Simulation summary

* amorphous Ga-Zn oxide (Ga:Zn = 1:1), O atom (bonded to 2 Ga and 1 Zn at 1.83 to 1.97 Å), defect-free, quenched sample 7: HSE06 on r2SCAN geometries (remark: such values missed their lab check; a learned potential made the glass) NQCC C_Q for ¹⁷O 5.91 MHz
* hydroxylated α-Al2O3(0001), with 15.3 bridging OH per nm², reaction O-H* + (O)2Ti(OiPr)2* → (O)3Ti(OiPr)* + iPrOH (later ligand exchange; following O-H* + Ti(OiPr)4 → O-Ti(OiPr)3* + iPrOH and then O-H* + O-Ti(OiPr)3* → (O)2Ti(OiPr)2* + iPrOH; the grafted Ti is bonded to two O and one OH of the surface), 1.37 nm² surface cell: RPBE//r2SCAN+rVV10 (remark: not checked against measurements) ΔE_rxn (to separated products) -0.17 eV, reaction energy excluding product desorption 0.24 eV, ΔE for desorption of the volatile product -0.41 eV
* diffusion of the interstitial B along the Σ11 (113)[1-10] symmetric tilt grain boundary in fluorite CoSi2: PBEsol (remark: not checked against measurements) migration energy barrier in the [1-10] direction 1.53 eV
* HfO2(-111) (monoclinic, fluorinated surface, 18.3 F/nm²), reaction Hf(OiPr)3* + F* → Hf vacancy + HfF(OiPr)3(g) at a top Hf atom (originally bonded to 6 F; already out on the surface, 6.3 Å from its lattice site), after surface restructuring, in a cell of 1.31 nm²: ωB97M-V//r2SCAN+rVV10 (remark: not checked against measurements; includes a rearrangement of the surface; the surface has many rebuilt forms, and lower ones may exist; the surface is metastable, as it has a lower form) E_des of the etch product 3.79 eV
* C in Fd-3m, #227, germanium–oxygen defect pair (GeC–OC), charge -1, spin 1/2, about C1 symmetry, nucleus: O with 1 C at 1.31 Å and 1 Ge at 1.71 Å, part of the defect, 1.88 Å from the atom with the most spin: HSE06 principal component of A(¹⁷O) with the smallest absolute value -202 MHz, ¹⁷O A-tensor eigenvalue of intermediate magnitude -203 MHz, principal component of A(¹⁷O) with the largest absolute value -239 MHz, core contribution to the ¹⁷O Fermi contact term 5.84 MHz
* the aqueous cleavage of the Si-O bond of Si(NH2)2(OH)-OSiH3 (a cluster model of silicon oxynitride) by HF2⁻ with NH4⁺, 3 further explicit waters, etchant at 1 mol/L, its parts already together, associative path: r2SCAN-D4/SMD//B3LYP-D4 (remark: this method missed its lab check; probably overstates the barrier, as another protonated group would leave first) Gibbs energy of activation at 25 °C taken as the largest increase from the reactants or any preceding minimum 77.7 kJ mol⁻¹, log₁₀(k_TST/s⁻¹) per bond (25 °C, [preassociated etchant] = 1 M) -0.8
* F-covered AlN(0001) (3 F per 4 topmost Al), surface F atom (bonded to Al; 0.1 Å below the adsorbate-free surface's top heavy atom; F-Al 1.66 Å; one of 3 alike) beside intact adsorbed SiH4, θ = 1.00 nm⁻²: HSE06 ΔSCF on r2SCAN+rVV10 geometries (remark: its lab check passed, but had no case like this; the slab has an unscreened polarization field; the slab's own field lowers the top's lines by roughly 0.55 eV against the substrate's; a bond of the surface opens) BE(F 1s) relative to E_vac of the surface prior to adsorption (single-line experimental calibration) 690.24 eV
* (NH2 + H)/Si(100)-(2×1) (one pair per dimer, all NH2 on one side of the row), C atom (in C4F6; bonded to 2 F and C, and to N of the surface; one of 2 alike) of reacted hexafluorobutadiene (turned into C4H4F6N2 (with H4N2 from the slab, on Si)), θ = 0.85 nm⁻²: HSE06 ΔSCF on r2SCAN+rVV10 geometries (remark: its lab check passed, but had no case like this; other products may be lower) BE(C 1s) relative to E_vac of the surface prior to adsorption (single-line experimental calibration) 294.75 eV
* amorphous InGaZnO4 cooled from the melt at 270 K/ps, Zn atom (bonded to 4 O; to 3 O without the defect; 2.52 Å from the defect) at interstitial H (charge +1; as a hydroxyl; nearest metals Zn at 2.3 Å, Zn at 2.5 Å, Ga at 2.7 Å, Ga at 3.0 Å and In at 3.0 Å): HSE06 on r2SCAN geometries (remark: such values missed their lab check; a learned potential made the glass) C_Q (e²qQ/h) of ⁶⁷Zn 17.9 MHz
* amorphous Ga-Zn oxide (Ga:Zn = 5:1), O atom (bonded to 2 Ga and 1 Zn; 2.07 Å from the defect) at an O vacancy (charge +2; the missing O was bonded to 3 Ga; nearest metals Ga at 1.5 Å, Ga at 2.0 Å, Ga at 2.8 Å, Ga at 3.0 Å and Ga at 3.4 Å): LAK on r2SCAN geometries (remark: such values missed their lab check; a learned potential made the glass) NQCC C_Q for ¹⁷O 6.05 MHz
* Ir(111) with a quarter monolayer of O adsorbed at fcc hollows in a (2×2) pattern, C atom (bonded to H and C, and to O of the surface) of intact adsorbed C2H2, θ = 0.98 nm⁻²: PBEsol ΔSCF on r2SCAN+rVV10 geometries (remark: not checked against measurements; a bond of the surface opens) vacuum-referenced C 1s binding-energy shift ΔEb (adsorbate-free work function φ added) from C attached to H and C in gaseous C2H2 -0.64 eV
* amorphous In2O3, O atom (bonded to 3 In; 3.97 Å from the defect) at interstitial H (charge -1; as a hydroxyl; nearest metals In at 2.6 Å, In at 2.7 Å, In at 2.8 Å, In at 2.8 Å and In at 2.9 Å): r2SCAN (remark: such values missed their lab check; a learned potential made the glass; metals trap two of the electrons, and in HSE06 such forms are almost never as stable as charge +1; includes a lasting rearrangement of the glass) NQCC C_Q for ¹⁷O 4.48 MHz, electric-field-gradient (EFG) asymmetry η 0.75
* monoclinic ZrO2 in P21/c, #14, zinc incorporated on the zirconium sublattice (ZnZr), charge state -2: HSE06 bond-stretching force constant k between Zn and its 4th closest O atom 0.3 eV/Å²
* a-Al2O3 on monolayer WSe2, O atom (bonded to 2 H at 1.00 to 1.01 Å and 1 Al at 1.99 Å; 2.3 Å from the defect's centre; 1.0 Å into the amorphous Al2O3 from the interface) at an O dangling bond (backed by one Al) (charge -1; 1.4 Å into the amorphous Al2O3 from the interface) in a stack: PBEsol ΔSCF on HSE06+D3(BJ) geometries (remark: atoms' shifts narrowly missed their lab check; one small model of the interface; includes a wider rearrangement of the stack; a bond of the stack has broken) O 1s core-level shift (CLS) referenced to the same atom in the defect-free cell 0.77 eV, initial-state term of ΔEB(O 1s) relative to the same atom in the defect-free model 0.52 eV, final-state component of the O 1s CLS vs. the same atom in the defect-free cell 0.25 eV
* HfO2 (amorphous, surface OH: 6.7 nm⁻²), loss peak (mostly the O-H stretch of weakly hydrogen-bonded OH bonded to two Hf; the higher in wavenumber of 2 such) in the infrared difference spectrum (after less before, reacting groups only, field normal to the surface, 20 cm-1 line width) of the step O-H* + O-HfCl3* → (O)2HfCl2* + HCl (earlier: HfCl4 binds at O-H and loses Cl as HCl), 1.2 nm² supercell: r2SCAN+rVV10 (remark: such values missed their lab check in r2SCAN+rVV10; one small patch, and a learned potential made the glass; the product may have lower forms) ν̃_harm 3750 cm^-1
* one additional Sb atom in an sp²-bonded amorphous BN network, net charge +3, Fermi energy at midgap, cell average over ground-state sites: r2SCAN (remark: not checked against measurements; the glass is a bond-switching model; the glass settled further in some cells) E_sol (ref. bulk Sb) 4.49 eV, solution energy relative to a free Sb atom 1.95 eV